Simulation summary

Ti₅WRu₄ in P4/mmm, tetragonal, neutral titanium vacancy (site 1 of 3), 40-atom supercell; hybrid DFT (HSE06); density of states within about 0.4 eV of the Fermi level: 0.453 states/eV per atom
Ti₃Rh₂Pt₂ in C2/m, monoclinic; DFT (PBEsol); density of states within about 0.4 eV of the Fermi level: 0.831 states/eV per atom
Ge2Si5C5 in P3m1; DFT-LDA; density of states within about 0.4 eV of the Fermi level: 0.107 states/eV per atom
ZrTiCu in P4/nmm, tetragonal, vanadium replacing titanium, 1/8 substitution; r2SCAN+rVV10+SOC; density of states within about 0.4 eV of the Fermi level: 0.775 states/eV per atom
SrLaAs₂O₈ in I-4, tetragonal, tin replacing arsenic (site 1 of 2), 1/4 substitution; hybrid DFT (HSE06); density of states within about 0.4 eV of the Fermi level: 0.545 states/eV per atom
Hf₅Pd in P2/m, monoclinic; DFT (r2SCAN); density of states within about 0.4 eV of the Fermi level: 1.114 states/eV per atom
Hf₆Zr₂N in Fm-3m, cubic; rev-vdW-DF2; density of states within about 0.4 eV of the Fermi level: 1.060 states/eV per atom
Ba15YAu4Ga4 in I4mm; DFT (PBEsol); density of states within about 0.4 eV of the Fermi level: 0.946 states/eV per atom
Mg₂RhSn in P6₃/mmc, hexagonal; DFT (r2SCAN) (remark: doubtful); density of states within about 0.4 eV of the Fermi level: 0.353 states/eV per atom
ordered SnS₁.₅Te₀.₅ in P3m1, trigonal; mBEEF; density of states within about 0.4 eV of the Fermi level: 0.208 states/eV per atom
Sr₂PdIn₂Sn₄ in I4/mmm, tetragonal, lanthanum replacing strontium, 1/8 substitution; DFT (r2SCAN); density of states within about 0.4 eV of the Fermi level: 0.466 states/eV per atom
Nb₂C in P-3m1, trigonal, tin replacing niobium, 1/18 substitution; hybrid DFT (HSE06); density of states within about 0.4 eV of the Fermi level: 0.280 states/eV per atom